First-principles data

We ran PBEsol on an yttrium atom occupying a lanthanum lattice site (Y_La) in LaAl₄ [Immm] (substituted fraction x = 1/5) and found that its lattice parameter a is 4.260 Å, its b-axis length is 4.261 Å, its cell parameter along the c axis is 11.30 Å, its ⟨d⟩ from the doped site to its 16 NNs is 3.396 Å and its volume change per atom is -1.204 %.